Calculations on InCdCaNaBr6 (space group R3) with DFT (PBEsol) yield a volume per atom of 31.1 Å³ per atom.